Simulation summary

crystal; case; theory; remark; result
bare Pt(111); "tetrakis(dimethylamido)hafnium adsorbed on a full inhibitor layer of bis(dimethylamino)dimethylsilane (bound by SiMe2(NMe2)2 → SiC6H17N2* + ½ H2; 1.2 per nm²), less one molecule per cell,, 1.67 nm² cell"; transition-state theory on optB88-vdW//r²SCAN+rVV10; "not checked against measurements; with estimated vibrations"; "Arrhenius activation energy of molecular desorption (250 °C) 2.87 eV; log10 of the rate constant of molecular desorption in s⁻¹ (150 °C) -11.3; log10 of the rate constant of molecular desorption in s⁻¹ (250 °C) -4.7; log10 of the rate constant of molecular desorption in s⁻¹ (350 °C) -0.3"
W (110), bare; "tricarbonyl(trimethylenemethane)ruthenium adsorbed on a full inhibitor layer of (dimethylamino)trimethylsilane (bound by SiMe3(NMe2) → SiC5H14N* + ½ H2; 2.0 per nm²), less one molecule per cell,, 1.48 nm² cell"; transition-state theory on optB88-vdW//r²SCAN+rVV10; "not checked against measurements; with estimated vibrations"; "Arrhenius activation energy of molecular desorption (250 °C) 4.82 eV; log10 of the rate constant of molecular desorption in s⁻¹ (150 °C) -37.1; log10 of the rate constant of molecular desorption in s⁻¹ (250 °C) -26.1; log10 of the rate constant of molecular desorption in s⁻¹ (350 °C) -18.7"
a-Si₃N₄ with 4.3 NH₂/nm² and 4.3 NH/nm²; "HfCl4 adsorbed on a full inhibitor layer of 2,2,6,6-tetramethyl-3,5-heptanedione (enol) (bound by Hthd + NH2* → C11H19O2* + NH3; 1.7 per nm²), less one molecule per cell,, 1.16 nm² cell"; transition-state theory on rev-vdW-DF2//r²SCAN+rVV10; "not checked against measurements; one patch of a glass that a learned potential made; the reference layer relaxed to a lower form; the slab has a lower form; with estimated vibrations"; "Arrhenius activation energy of molecular desorption (250 °C) 1.67 eV; log10 of the rate constant of molecular desorption in s⁻¹ (150 °C) -1.8; log10 of the rate constant of molecular desorption in s⁻¹ (250 °C) 2.0; log10 of the rate constant of molecular desorption in s⁻¹ (350 °C) 4.5"
clean C54-TiSi₂(001); "tricarbonyl(trimethylenemethane)ruthenium adsorbed on a full inhibitor layer of acetylacetone (enol) (bound by Hacac → C5H7O2* + H*; 2.6 per nm²), 1.57 nm² cell"; transition-state theory on optB88-vdW//r²SCAN+rVV10; "not checked against measurements; the slab has a lower form; with estimated vibrations"; "Arrhenius activation energy of molecular desorption (250 °C) 0.64 eV; log10 of the rate constant of molecular desorption in s⁻¹ (150 °C) 9.9; log10 of the rate constant of molecular desorption in s⁻¹ (250 °C) 11.4; log10 of the rate constant of molecular desorption in s⁻¹ (350 °C) 12.4"
Mo (110), bare; "tricarbonyl(cycloheptatriene)molybdenum adsorbed on a full inhibitor layer of acetylacetone (enol) (bound by Hacac → C5H7O2* + ½ H2; 3.3 per nm²), 1.54 nm² cell"; transition-state theory on r²SCAN+rVV10; "not checked against measurements; with estimated vibrations"; "Arrhenius activation energy of molecular desorption (250 °C) 0.57 eV; log10 of the prefactor of molecular desorption in s⁻¹ (250 °C) 17.9; log10 of the rate constant of molecular desorption in s⁻¹ (150 °C) 11.1; log10 of the rate constant of molecular desorption in s⁻¹ (250 °C) 12.4"
amorphous SiO₂ with 4.1 OH/nm²; "HfCl4 adsorbed on a full inhibitor layer of butyltrihydroxysilane (bound by Si(nBu)(OH)3 + H* → SiC4H11O2* + H2O; 2.8 per nm²), less one molecule per cell,, 1.45 nm² cell"; transition-state theory on HSE06-D3(BJ)//r²SCAN+rVV10; "not checked against measurements; one patch of a glass that a learned potential made; the slab has a lower form; with estimated vibrations"; "Arrhenius activation energy of molecular desorption (250 °C) 1.79 eV; log10 of the rate constant of molecular desorption in s⁻¹ (150 °C) -2.8; log10 of the rate constant of molecular desorption in s⁻¹ (250 °C) 1.2; log10 of the rate constant of molecular desorption in s⁻¹ (350 °C) 4.0"
Cu (111), bare; N,N-dimethylaniline adsorbed, 0.88 nm² cell; transition-state theory on rev-vdW-DF2//r²SCAN+rVV10; this method missed its lab check on desorption; "Arrhenius activation energy of molecular desorption (250 °C) 0.87 eV; log10 of the rate constant of molecular desorption in s⁻¹ (150 °C) 6.9; log10 of the rate constant of molecular desorption in s⁻¹ (250 °C) 8.9; log10 of the rate constant of molecular desorption in s⁻¹ (350 °C) 10.2; log10 of the rate constant of molecular desorption in s⁻¹ (450 °C) 11.2"
amorphous HfO₂ with 6.7 OH/nm²; "bis(ethylcyclopentadienyl)ruthenium adsorbed on a full inhibitor layer of butylphosphonic acid (bound by BuPO3H2 + OH* → PC4H10O3* + H2O; 3.3 per nm²), less one molecule per cell,, 1.19 nm² cell"; transition-state theory on rev-vdW-DF2//r²SCAN+rVV10; "not checked against measurements; one patch of a glass that a learned potential made; with estimated vibrations"; "Arrhenius activation energy of molecular desorption (250 °C) 1.16 eV; log10 of the rate constant of molecular desorption in s⁻¹ (150 °C) 4.4; log10 of the rate constant of molecular desorption in s⁻¹ (250 °C) 7.0; log10 of the rate constant of molecular desorption in s⁻¹ (350 °C) 8.8"
AlN(0001) with 3/4 ML NH₂ and 1/4 ML NH₃ on the top-layer Al atoms; ethanol adsorbed, 1.00 nm² cell; transition-state theory on ωB97M-V//r²SCAN+rVV10; "not checked against measurements; the polar slab has an unscreened field"; "Arrhenius activation energy of molecular desorption (250 °C) 0.35 eV; log10 of the rate constant of molecular desorption in s⁻¹ (150 °C) 12.0; log10 of the rate constant of molecular desorption in s⁻¹ (250 °C) 12.8"
Ru (0001), bare; "AlCl3 adsorbed on a full inhibitor layer of butanethiol (bound by BuSH → C4H9S* + ½ H2; 5.7 per nm²), 1.57 nm² cell"; transition-state theory on optB88-vdW//r²SCAN+rVV10; "not checked against measurements; with estimated vibrations"; "Arrhenius activation energy of molecular desorption (250 °C) 0.47 eV; log10 of the rate constant of molecular desorption in s⁻¹ (150 °C) 11.4; log10 of the rate constant of molecular desorption in s⁻¹ (250 °C) 12.5"
amorphous Ta2O5 with 4.7 OH per nm²; "MoO2Cl2 adsorbed on a full inhibitor layer of bis(dimethylamino)dimethylsilane (bound by SiMe2(NMe2)2 + H* → SiC4H12N* + C2H7N; 3.1 per nm²), 1.27 nm² cell"; transition-state theory on rev-vdW-DF2//r²SCAN+rVV10; "not checked against measurements; one patch of a glass that a learned potential made; the slab has a lower form; with estimated vibrations"; "Arrhenius activation energy of molecular desorption (400 °C) 0.70 eV; log10 of the rate constant of molecular desorption in s⁻¹ (250 °C) 11.3; log10 of the rate constant of molecular desorption in s⁻¹ (400 °C) 12.9"
bare (100) face of TiN; tricarbonyl(cycloheptatriene)molybdenum adsorbed, 1.16 nm² cell; transition-state theory on r²SCAN+rVV10; "not checked against measurements; the adsorbed molecule has a nearly broken bond"; "Arrhenius activation energy of molecular desorption (250 °C) 2.28 eV; log10 of the prefactor of molecular desorption in s⁻¹ (250 °C) 19.4; log10 of the rate constant of molecular desorption in s⁻¹ (150 °C) -7.8; log10 of the rate constant of molecular desorption in s⁻¹ (250 °C) -2.6; log10 of the rate constant of molecular desorption in s⁻¹ (350 °C) 0.9; log10 of the rate constant of molecular desorption in s⁻¹ (450 °C) 3.4"